DFT results

| compound | space group | system | functional | remark | top optical phonon [cm-1] |
|---|---|---|---|---|---|
| Ni3Ge | P63/mmc | -2.4% uniaxial strain along [1-100] | DFT (r2SCAN) | without LO-TO splitting | 307 |
| PdYP | #216 | - | DFT (LDA) | without LO-TO splitting | 238 |
| MgCaSe₂ | #166 | - | DFT-PBEsol | without LO-TO splitting | 286 |
| Sn3ZnSe4 | Amm2 | on the lattice of Cd3ZnSe4 | DFT-PBEsol | without LO-TO splitting | 220 |